{"formula": "a-Al25Si14.7O47.7N12.7", "xc": "r²SCAN", "remark": "a learned potential made the glass", "ΔE_form [eV per atom]": -2.595}
{"formula": "amorphous germanium-silicon-arsenic-selenium-sulfur (9 at.% Ge, 9 at.% Si, 33 at.% As, 9.3 at.% Se and 39.7 at.% S)", "xc": "r2SCAN+D3", "remark": "a learned potential made the glass", "ΔE_form [eV per atom]": -0.202}